| Formula | Method | Remark | Refractive index n at λ = 633 nm |
|---|---|---|---|
| amorphous Sn38In29Si27Ga6 oxide | r2SCAN with HSE06's shift | a learned potential made the glass | 1.893 |
| Si0.25B0.75:H glass (20 at.% H, 2.270 g/cm3) | r2SCAN with HSE06's shift | a learned potential made the glass; this method failed a lab check: refractive index | 3.442 |
| amorphous Sn78Zn22 oxide | r2SCAN with HSE06's shift | a learned potential made the glass | 2.064 |
| amorphous 40.3In2O3-28.8ZnO-27.3MgO-3.6Ga2O3 (mol%) | r2SCAN with HSE06's shift | a learned potential made the glass | 2.050 |
| amorphous In31Sn27Ga23Zn19 oxide | r2SCAN with HSE06's shift | a learned potential made the glass | 2.060 |
| SiBN:H glass (34 at.% Si, 7 at.% B, 9 at.% N and 50 at.% H, 1.886 g/cm3) | r2SCAN with HSE06's shift | a learned potential made the glass; this method failed a lab check: refractive index | 2.584 |
| Zn23.1Mg12.2Al8.5Ga3.3O52.9 glass | r2SCAN with HSE06's shift | a learned potential made the glass | 1.851 |
| Al20.1Hf9.7Si4.5La3O62.8 glass | r2SCAN with HSE06's shift | a learned potential made the glass | 1.808 |
| Si17.2La14.3Al5.1O63.4 glass | r2SCAN with HSE06's shift | a learned potential made the glass | 1.768 |
| In25.6Ga7.4Sn5.8O61.2 glass | r2SCAN with HSE06's shift | a learned potential made the glass | 2.077 |
| Zn23.6In15.3Zr4.8O56.2 glass | r2SCAN with HSE06's shift | a learned potential made the glass | 2.098 |
| amorphous Sn68Al22Zn10 oxide | r2SCAN with HSE06's shift | a learned potential made the glass | 1.998 |
| amorphous B29N25H23Si23 at 1.845 g/cm³ | r2SCAN with HSE06's shift | a learned potential made the glass; this method failed a lab check: refractive index | 2.542 |
| silicon-carbon-oxygen-hydrogen glass (57 at.% Si, 25 at.% C, 9 at.% O and 9 at.% H, 2.462 g/cm3) | r2SCAN with HSE06's shift | a learned potential made the glass; this method failed a lab check: refractive index | 3.043 |
| Al26.4Lu8La5.6O60 glass | r2SCAN with HSE06's shift | a learned potential made the glass | 1.788 |
| Sn21Zn8.8Hf4Ga2.9O63.2 glass | r2SCAN with HSE06's shift | a learned potential made the glass | 2.037 |